Simulation summary

At the LAK on r2SCAN geometries level, an O atom (bonded to 2 Ga and 1 Zn; 2.69 Å from the defect) at an O vacancy holding one H (charge -1; as H on metal; the missing O was bonded to 1 In, 2 Ga and 1 Zn; nearest metals Zn at 1.6 Å, In at 2.0 Å, Ga at 2.3 Å, In at 3.2 Å and Ga at 3.4 Å) in underdense amorphous InGaZnO4 of density 5.24 g/cm³ (remark: such values missed their lab check; a learned potential made the glass; it may ionize in a larger cell; metals trap two of the electrons, and in HSE06 such forms are almost never as stable as charge +1) shows a ¹⁷O quadrupole coupling C_Q (eQV_zz/h) of 4.37 MHz.
According to transition-state theory on rev-vdW-DF2//r2SCAN+rVV10, the reaction HexSH → C6H13S* + H* (by S-H scission, opening one of the surface's Si-O bonds; HexSH = hexanethiol) on methylated amorphous SiO2 (a model of SiOCH), with 2.8 Si-CH3 and 1.4 OH per nm² (1.45 nm² cell, gas at 10 Pa) (remark: this method missed its lab check on sticking probabilities; one patch of a glass that a learned potential made; the slab may have a lower form; with estimated vibrations) has a log10[k(250 °C)/s⁻¹] for the adsorbed precursor state reacting of -5.1.